{"compound": "Cr-Mo-Ru compound CrMoRu6", "space_group": "No. 25", "system": "using the CrMoNi6 cell parameters", "method": "PBEsol", "density of states N(E) averaged over approximately EF ± 0.2 eV [states/eV per atom]": 0.794}
{"compound": "manganese cobalt sulfide MnCoS2", "space_group": "No. 166", "system": "under uniaxial strain of -1% in the [0001] direction", "method": "PBEsol", "density of states N(E) averaged over approximately EF ± 0.2 eV [states/eV per atom]": 0.719, "Fermi-surface average of vF [10⁵ m/s]": 3.207, "spin polarization near EF [%]": -44.54, "max. atomic spin moment ms [Bohr magnetons]": 3.747, "E(ε) − E(0) [meV atom⁻¹]": 0.480, "uniaxial stress σ (positive in tension) [GPa]": -1.030}
{"compound": "alpha-Sn", "space_group": "Fd-3m", "system": "-1.5% biaxial strain in the (001) plane", "method": "r2SCAN", "density of states N(E) averaged over approximately EF ± 0.2 eV [states/eV per atom]": 0.028, "E(ε) − E(0) [meV atom⁻¹]": 3.569, "mean in-plane stress σ∥ (positive = tensile) [GPa]": -1.097}
{"compound": "Al2PBi", "space_group": "No. 160", "system": "+1.5% (11-20) biaxial strain", "method": "AM05", "density of states N(E) averaged over approximately EF ± 0.2 eV [states/eV per atom]": 0.062}
{"compound": "rock salt YS", "space_group": "No. 225", "system": "under an applied pressure of 3 GPa", "method": "WC", "density of states N(E) averaged over approximately EF ± 0.2 eV [states/eV per atom]": 0.425, "Fermi-surface average of vF [10⁵ m/s]": 9.249}
{"compound": "Ti4MoCN4", "space_group": "R3m", "method": "AM05", "density of states N(E) averaged over approximately EF ± 0.2 eV [states/eV per atom]": 0.422}
{"compound": "TaNb3AsP3", "space_group": "No. 8", "system": "+3% (001) biaxial strain", "method": "vdW-DF", "remark": "doubtful", "density of states N(E) averaged over approximately EF ± 0.2 eV [states/eV per atom]": 0.163}
{"compound": "cobalt molybdenum vanadium phosphide Co2MoVP4", "space_group": "No. 187", "method": "PW91", "density of states N(E) averaged over approximately EF ± 0.2 eV [states/eV per atom]": 0.476}
{"compound": "Ti2Ru3RhAl2", "space_group": "P4/mmm", "method": "r2SCAN", "density of states N(E) averaged over approximately EF ± 0.2 eV [states/eV per atom]": 0.302}
{"compound": "nickel silicide NiSi2", "space_group": "No. 225", "method": "LDA", "density of states N(E) averaged over approximately EF ± 0.2 eV [states/eV per atom]": 0.293, "Fermi-surface average of vF [10⁵ m/s]": 6.702, "G_VRH [GPa]": 54.34, "VRH-averaged elastic modulus E [GPa]": 146.9, "elastic tensor component C11 [GPa]": 206.5, "elastic tensor component C12 [GPa]": 143.7}
{"compound": "Y3Ir2Ga2Sb2", "space_group": "C2/m", "system": "+1.5% uniaxial strain along [001]", "method": "PBEsol", "density of states N(E) averaged over approximately EF ± 0.2 eV [states/eV per atom]": 0.459, "E(ε) − E(0) [meV atom⁻¹]": 1.635, "uniaxial stress σ (positive in tension) [GPa]": 1.787}
{"compound": "zirconium iron telluride Zr6FeTe2", "space_group": "No. 189", "system": "shear strain of +1.5% between the [0001] and [11-20] directions", "method": "LDA", "density of states N(E) averaged over approximately EF ± 0.2 eV [states/eV per atom]": 0.904}